First-principles data

FrLiHgS2 in #119 / DFT-r2SCAN / onset of strong absorption (10 per μm) 2.626 eV / reflectance at 589 nm 19.81 % / refractive index at 589 nm 2.586 / extinction coefficient at 589 nm 0.203 / refractive index at 193 nm 2.348 / extinction coefficient at 193 nm 1.340
W2MoS2Se2Te2 in #156 / DFT (LDA) / onset of strong absorption (10 per μm) 1.648 eV / reflectance at 589 nm 38.48 % / refractive index at 589 nm 4.084 / extinction coefficient at 589 nm 0.841 / refractive index at 193 nm 1.810 / extinction coefficient at 193 nm 2.157